strontium calcium zinc antimonide SrCaZnSb₂ (Cmc2₁, orthorhombic) / r²SCAN+rVV10 / mean Sr Bader volume 21.8 Å3 / mean Ca Bader volume 14.3 Å3 / mean Zn Bader volume 18.7 Å3 / mean Sb Bader volume 45.7 Å3
thallium uranium selenide Tl₂U₃Se₆ (C2/m, monoclinic) / r²SCAN+rVV10 / maximum local spin magnetic moment μ_spin within a sphere 2.41 Bohr magnetons
Sc-Ag-Al compound Sc₂AgAl (P4/mmm, tetragonal) / DFT (r2SCAN) / color coordinate L* 79 / a* value 3 / b* (CIELAB color) 6 / CIELAB chroma 7
calcium zirconium vanadium oxide CaZrV₂O₇ (C2, monoclinic) / r²SCAN+U shifted to the HSE06 gap / calculated blueshift of the absorption onset from the bandgap 0.20 eV / energy at which direct absorption first reaches 10 per micrometre 2.58 eV / α_dir(589 nm) 0.00 per μm / ideal solar cell efficiency η (thickness L = 0.5 μm, direct absorption) 10.4 %